{"compound": "unsupported (011) nanosheet comprising 8 cationic layers of orthorhombic Pbcn-ZrO₂", "system": "indexed on a 5.0 × 5.6 × 5.2 Å cell, with 3 H2O taken up on each face per 38 Å² cell", "method": "r2SCAN on r2SCAN+rVV10 geometries", "remark": "the same calculation in r2SCAN+rVV10 missed its lab check; the Pbcn crystal isn't quite a minimum; rough, as the bare film leaves this phase", "ΔE per adsorbed H₂O with respect to the clean film (negative when adsorption is favored) [eV]": -1.433}
{"compound": "a free-standing (001) film of 6 cation layers cut from polar orthorhombic (Pca21) HfO2", "system": "polar axis c, with 1 HF taken up on each face per 26 Å² cell, faces named by its polarization as cut", "method": "r2SCAN on r2SCAN+rVV10 geometries", "remark": "not checked against measurements; the film left that phase as it relaxed, and what it became depends on the search; rough, as the bare film leaves this phase", "ΔE per adsorbed HF with respect to the clean film (negative when adsorption is favored) [eV]": -2.161}
{"compound": "free-standing (011) slab of polar orthorhombic (Pca21) Hf₀.₅Zr₀.₅O₂ with 8 cation layers", "system": "polar axis c, Hf and Zr in alternate planes, with 4 H2O taken up on each face per 37 Å² cell", "method": "PBEsol on r2SCAN+rVV10 geometries", "remark": "the same calculation in r2SCAN+rVV10 missed its lab check; includes the effect of the field from its faces' net charge; rough, as the bare film leaves this phase", "ΔE per adsorbed H₂O with respect to the clean film (negative when adsorption is favored) [eV]": -0.996}